| compound | case | method | remark | transition-state Bader charge of the reacting W atom [e] | transition-state Bader charge of the reacting O atom [e] | transition-state Bader charge of the reacting Mo atom [e] | transition-state Bader charge of the reacting Cl atom [e] |
|---|---|---|---|---|---|---|---|
| tungsten (110) surface with an ordered (2×1) oxygen adlayer in three-fold hollows at half-monolayer coverage | reaction MoCl5 → MoCl4* + Cl* at a full inhibitor layer of aniline (bound by aniline → C6H6N* + ½ H2; 3.5 per nm²), less one molecule per cell,, slab cell with a surface area of 1.70 nm² | r²SCAN+rVV10 | an unconfirmed saddle | 0.55 | -1.19 | 1.75 | -0.58 |